According to r²SCAN, BeZn₃SeTeS₂ in Pmm2, orthorhombic has a lowest zone-center optical phonon frequency (negative if imaginary) of 60.73 cm^-1, a mean clamped-ion dielectric constant of 6.215 and a direction-averaged n(0) of 2.493.
At the GGA-PBEsol level, RbCuSeTe₂ in C2/c, monoclinic (at the lattice parameters of RbAuSeTe₂) shows a lowest zone-center optical phonon frequency (negative if imaginary) of 15.88 cm^-1.
At the SevenNet-l3i5 (machine-learned potential) level, Sc₂Mn₂Ni₃Rh in Fmmm, orthorhombic shows a lowest zone-center optical phonon frequency (negative if imaginary) of -93.18 cm^-1.
According to GGA-PBEsol, Sr2Si3GeO10 in P-1 has a lowest zone-center optical phonon frequency (negative if imaginary) of 94.47 cm^-1, a mean clamped-ion dielectric constant of 3.502 and a direction-averaged n(0) of 1.871.
According to GGA-PBEsol, ordered ZnSe₀.₃₇₅Te₀.₆₂₅ in P3m1, trigonal has a lowest zone-center optical phonon frequency (negative if imaginary) of 21.42 cm^-1, a lattice thermal conductivity (κxx + κyy + κzz)/3 at 300 K of 8.752 W/m·K, a phonon thermal conductivity κph in the plane normal to c at 300 K of 9.472 W/m·K, a κL along the c axis at 300 K of 7.312 W/m·K and an average lattice thermal conductivity of the isotopically pure crystal at 300 K of 9.059 W/m·K.
According to PET-OMat-S+D3(BJ) (machine-learned potential), ordered Ga₀.₈Al₀.₂P₀.₂As₀.₈ in R3m, rhombohedral has a lowest zone-center optical phonon frequency (negative if imaginary) of 42.70 cm^-1.
At the r²SCAN level, CdSb₂ in I4₁22, tetragonal (biaxially strained by +1.5% in the (110) plane) shows a lowest zone-center optical phonon frequency (negative if imaginary) of 38.45 cm^-1.
According to GGA-PBEsol, YRhTe in F-43m, cubic has a lowest zone-center optical phonon frequency (negative if imaginary) of 146.0 cm^-1.
At the r²SCAN level, ScZrCoZn in P4mm, tetragonal shows a lowest zone-center optical phonon frequency (negative if imaginary) of 137.8 cm^-1.
According to SevenNet-l3i5 (machine-learned potential), γ-TiCu in P4/nmm, tetragonal (under biaxial strain of +3% in the (110) plane, other dimensions fixed) has a lowest zone-center optical phonon frequency (negative if imaginary) of 132.4 cm^-1.
At the rVV10 level, Hf₂SnPtSe₈ in P2/m, monoclinic (uniaxial [100] strain of -2.4%) shows a lowest zone-center optical phonon frequency (negative if imaginary) of -63.78 cm^-1.
According to HSE06, Ir₂Cd₃ in P-3m1, trigonal (at the lattice parameters of Ir₂In₃) has a lowest zone-center optical phonon frequency (negative if imaginary) of 83.73 cm^-1.